{"compound": "Pb4MnSe2Te3", "space_group": "I4mm", "system": "+2.4% biaxial strain in the (001) plane, other dimensions held", "method": "WC", "remark": "not the ground state", "maximum local spin moment [μ_B]": 4.625}